Calculated properties

hexagonal B4 Ir5 (space group P63/mmc), ε_biax = +3% in the (0001) plane by DFT-PBEsol → strain perpendicular to the (0001) plane -4.371 %
trigonal Al4 S1 Se3 (space group P3m1) by r2SCAN+rVV10 → elastic constant C33 28.42 GPa, elastic constant C44 8.56 GPa, Poisson's ratio (Hill) 0.228
tetragonal Bi2 Th1 (space group P4/nmm), under 1 GPa by DFT-r2SCAN (remark: doubtful) → average DOS within approximately ±0.2 eV of the Fermi level 0.376 states/eV per atom
tetragonal Cr1 Fe1 O6 Te1 (space group P42nm) by PBE+U → highest spin moment of any atom 4.320 μB